An ordered monolayer of the amine C8H19N (R-NH2 → RNH2*, R = octyl) on pristine AlN(10-10) was studied in rev-vdW-DF2 (remark: not checked against measurements; a small difference, which magnifies errors; at one density or more, protons moved, so the layer isn't quite the equation's product), where its reaction energy per added molecule (on going from 2.59 to 3.24 per nm², negative if favourable) equals -3.0 eV and its reaction energy per added molecule (on going from 3.24 to 4.32 per nm², negative if favourable) equals -2.8 eV.
Within r2SCAN+rVV10 with HSE06 band edges, a bismuth-on-indium substitution in In3AlAs4 (P-43m) (an ordered alloy) (remark: a charge may not be stable) is found to have a highest stable charge of 2 e.
Within r2SCAN on r2SCAN+rVV10 geometries, intact adsorbed InMe3 on clean monoclinic HfO2(001) surface (coverage 0.95 per nm²) (remark: the surface is metastable, as it has a lower form) is found to have a shift of the vacuum level by the adsorbate (relative to the adsorbate-free surface) of -0.65 eV.
Within hybrid DFT (HSE06), a defect pair of an oxygen-on-arsenic substitution and hydrogen at an interstitial site in cubic GaAs (net spin 0 μB at charge +2 and 1 μB at charge +1) (remark: one charge is never the lowest (negative U); other motions may carry the capture; one vibration describes it poorly; such barriers missed their lab check, and real ones can be far lower) is found to have a Marcus capture barrier (electron capture at charge +2) of 0.02 eV.
Within RPBE//r2SCAN+rVV10, the removal of one surface atom as NF3(g) on initially clean (100) surface of cubic TaN after 7.8 N per nm² were each replaced by 3 F (0.77 nm² cell) (remark: not checked against measurements; a rebuilt layer, which a real surface needn't reach; an upper bound; r2SCAN+rVV10's magnetism here may be an artefact; the slab may be too thin; the starting surface has a lower form) is found to have a removal energy (at the easiest site found, with any ligands taken from the surface) of 13.25 eV.
a 2-atom Fe cluster on bare RuAl(110) (lowest form found, unreacted with the surface) was studied in DFT-PBEsol (remark: the same calculation in r2SCAN+rVV10 missed its lab check; its magnetic state differs between methods), where its binding energy per atom against isolated adatoms (positive if bound) equals 0.03 eV, its energy to detach one atom as an isolated adatom equals 0.05 eV, its energy per atom relative to the bulk metal equals 0.89 eV and its binding energy per atom against free atoms (positive if bound) equals 4.77 eV.
Within r2SCAN+rVV10//rev-vdW-DF2, the reaction Al(C2H5)2* + NiCl2* → Al(C2H5)2Cl* + NiCl* on the Al-terminated NiAl(100) surface (remark: the same calculation in rev-vdW-DF2 missed its lab check) is found to have an activation barrier from the separately adsorbed reactants of 0.70 eV.
Within r2SCAN ΔSCF on HSE06+D3(BJ) geometries, a Hf atom (bonded to 6 O at 1.99 to 2.21 Å and 1 Cl at 2.64 Å; bonded to the added Cl; 2.3 Å into the amorphous HfO2 from the interface) at an O dangling bond (backed by two Hf) with Cl in place of the O (charge 0; 0.9 Å into the amorphous HfO2 from the interface) in a stack of non-crystalline HfO2 on top of a single WSe2 monolayer (remark: atoms' shifts narrowly missed their lab check; one small model of the interface; the frozen core made Hf's shifts 21% too large in test molecules) is found to have a core-level Hf 4f binding-energy shift (relative to the mean line inside the amorphous HfO2 without the defect) of -0.09 eV.
The band of the O-H stretch of weakly hydrogen-bonded OH bonded to Si (the lower in wavenumber of 2 such; 2 modes per cell) at the reacting site before the step O-H* + HfCp2Me2 → O-Hf(C5H5)2Me* + CH4 on α-cristobalite SiO2(101) with 4.9 single silanols per nm² (1.6 nm² cell) was studied in r2SCAN+rVV10, where its mean length of the stretching bonds equals 0.968 Å, its Cartesian force constant between the bond's two atoms (along the bond) equals 47.1 eV/Å² and its hydrogen-bond length from H to O equals 2.30 Å.
Y on Bi's site in Aurivillius-phase SrBi2Ta2O9 (Cmc21) was studied in r2SCAN with HSE06 band edges, where its lowest stable charge equals 0.00 e.
the reaction HI* → H* + I* on Mo(110) precovered with 1.7 C6H6 per nm² (1.75 nm² cell) was studied in RPBE//rev-vdW-DF2 (remark: any barrier to entering the layer is left out), where its energy of the transition state relative to the gas-phase reactant equals -0.15 eV.
the reaction Ti(N(CH3)2)4* → Ti(N(CH3)2)3* + N(CH3)2* on Si-terminated C54-TiSi2(111) precovered with 8.8 Si per nm² (1.82 nm² cell) was studied in rev-vdW-DF2 (remark: this method missed its lab check on clean surfaces' barriers; the surface itself rearranges; the barrier may be far too high, as the path may not begin at the reactant's lowest pose; the search may have missed a lower arrangement of the layer), where its reverse activation barrier from the separately adsorbed products equals 1.19 eV.
the reaction Ir(EtCp)(chd)* → Ir(chd)* + (EtCp)* on Ir(111) precovered with 5.6 CO per nm² (1.61 nm² cell, chd: 1,3-cyclohexadiene) was studied in rev-vdW-DF2 (remark: this method missed its lab check on clean surfaces' barriers; DFT didn't follow the whole path; the saddle is mainly another motion than the bond's breaking; the clean surface's value is doubtful), where its energy of the transition state less that on the clean surface, both relative to the gas equals 0.22 eV.
Within DFT (r2SCAN), polar orthorhombic (Pca21) HfO2 with La on 3.12% of the cation sites and V on 3.12% of the cation sites (stress-free, one quasi-random Hf30LaVO64 cell, uniform polarization reversal with the polar and spacer layers swapping roles) (remark: not checked against measurements) is found to have an energy of the reversed state relative to the start, with the dopants left in place of -0.2 meV per formula unit and a spontaneous polarization (half the charge switched along c) of 46.2 μC/cm².
Within LAK ΔSCF on r2SCAN geometries, a random atom in amorphous InGaZnO_x (In/Ga/Zn molar ratio 1/1/4) (defect-free) (remark: not checked against measurements; a learned potential made the glass) is found to have a core-level Zn 2p binding-energy shift (relative to its element's mean in the defect-free film, lowest of 12 sites) of -0.54 eV, a core-level Zn 2p binding-energy shift (relative to its element's mean in the defect-free film, highest of 12 sites) of 0.47 eV, a scatter (1σ) of the core-level Zn 2p binding-energy shift (over 12 sites) of 0.27 eV, a core-level Zn 2p binding-energy shift (relative to its element's mean in the defect-free film, mean over the 9 sites where it's bonded to 4 O) of 0.00 eV and a core-level Zn 2p binding-energy shift (relative to its element's mean in the defect-free film, mean over the 3 sites where it's bonded to 5 O) of 0.01 eV.
Within hybrid DFT (HSE06), a cobalt-on-titanium substitution in anatase (TiO2) (charge 0, spin 1/2, about C2v symmetry, nucleus: Ti with 6 O at 1.94 to 1.96 Å, 3.74 Å from the atom with the most spin, mean of 2 alike) (remark: hardly checked against measurements for such a metal; a lower, rearranged state exists) is found to have an isotropic ⁴⁷Ti hyperfine coupling a of -2.03 MHz and an axial ⁴⁷Ti hyperfine coupling b (A∥ = a + 2b) of -0.36 MHz.
Within r2SCAN+rVV10, a gain peak (mostly the antisymmetric deformation of CH3 bonded to N; the lower in wavenumber of 2 such) in the infrared difference spectrum (after less before, reacting groups only, field normal to the surface, 20 cm-1 line width) of the step SiMe3(NMe2) → SiMe3* + NMe2* on bare Al(111) (1.1 nm² cell) (remark: such values missed their lab check in r2SCAN+rVV10; the product may have lower forms) is found to have a harmonic wavenumber of 1451 cm-1.
Within RPBE on rescaled r2SCAN geometries, the V_Nb–N complex in NbC (Fm-3m) (N next to 5 Nb, host C displaced off the lattice sites) (remark: not checked against measurements) is found to have a binding energy of interstitial N to the vacancy (positive if they attract, without zero-point energy) of 3.74 eV and a binding energy of interstitial N to the vacancy (positive if they attract, with zero-point energy from r2SCAN) of 3.77 eV.
Within HSE06 ΔSCF on r2SCAN+rVV10 geometries, a C atom (bonded to 3 H and C) of intact adsorbed Pt(MeCp)Me3 on clean GaN(10-10) surface (coverage 1.01 per nm²) (remark: not checked against measurements; partly dissociated, with a bond stretched by over 18%; at best metastable, as a reacted form is lower) is found to have a core-level C 1s binding-energy shift (relative to C bonded to 3 H and C in gaseous Pt(MeCp)Me3) of -0.73 eV.
The band of the scissor of SiH2 bonded to Cl and Ge (one mode per cell) at the reacting site after the step SiH2Cl2(g) → SiH2Cl* + Cl* (at two bonded surface atoms (bare Si and bare Ge)) on Si(110) surface with all other sites capped by H (1.3 nm² cell) was studied in rev-vdW-DF2 (remark: the product may have lower forms), where its harmonic wavenumber equals 893 cm-1.
thermal ALD of Ru on Ru(10-11) from Ru(acac)2(CO)2, then SiH4 (doses: 10 Pa for 2 s then 100 Pa for 10 s, with 5 s purges, acac: acetylacetonate) was studied in a mean-field microkinetic model on r2SCAN+rVV10//rev-vdW-DF2 (worse than guessing on published processes) (remark: this model missed its lab check; the precursor already loosens a ligand as it lands; the model has no sink for the precursor's carbon, so any that stays limits growth; no growth of Ru, with solid Si favoured; that may be false, as this functional puts deposition too far uphill), where its net Ru growth per cycle (200 °C) equals 0.00 atoms/nm², its net Ru growth per cycle (300 °C) equals 0.00 atoms/nm² and its net Ru growth per cycle (400 °C) equals 0.00 atoms/nm².
Within LAK on r2SCAN geometries, an In atom (bonded to 5 O; to 6 O without the defect; 2.60 Å from the defect) at an O vacancy (charge +2; the missing O was bonded to 1 In and 2 Ga; nearest metals Ga at 2.6 Å, In at 2.6 Å, Ga at 2.8 Å, Ga at 3.0 Å and Ga at 3.2 Å) in amorphous InGaZnO_x (In/Ga/Zn molar ratio 1/4/1) (remark: such values missed their lab check, which had only other elements; a learned potential made the glass; the sign means little, as η is near 1) is found to have a quadrupole coupling C_Q of ¹¹⁵In of 247 MHz.
A manganese-on-gallium substitution in alpha-Ga2O3 (charge +1, 3 unpaired electrons, no free-carrier scattering, 1e20 defects/cm³) was studied in HSE06 (partly with r2SCAN force constants) + T-matrix and Boltzmann transport (remark: the same calculation in r2SCAN missed its lab check on dopants that give free carriers; leaves out scattering by the defect's spin or reorientation), where its mean phonon-defect scattering rate from the mass change alone (1.5 THz) equals 0.011 ns⁻¹, its mean phonon-defect scattering rate from the mass change alone (2 THz) equals 0.039 ns⁻¹, its mean phonon-defect scattering rate from the mass change alone (3 THz) equals 0.27 ns⁻¹, its mean phonon-defect scattering rate from the mass change alone (4 THz) equals 1.7 ns⁻¹, its mean phonon-defect scattering rate from the mass change alone (6 THz) equals 4.8 ns⁻¹ and its mean phonon-defect scattering rate from the mass change alone (8 THz) equals 6.8 ns⁻¹.
Within RPBE, F diffusion along the coincidence interface of Cu(111) with N-terminated TiN(111) (matched at 4:3 surface cells, rotated by 30°, TiN strained by -2.4% and -2.4%) (remark: the same calculation in r2SCAN missed its lab check; an idealized interface) is found to have a migration barrier of the pair of substitutional F and a vacancy on Cu sites (along [-101]) of 0.57 eV and a migration barrier of the pair of substitutional F and a vacancy on Cu sites (along [1-21]) of 0.57 eV.